Compound; Space group; Theory; Formation energy [eV per atom]
BiNbSi2 (bismuth niobium silicide); P63mc; PBE+D3(BJ); 0.73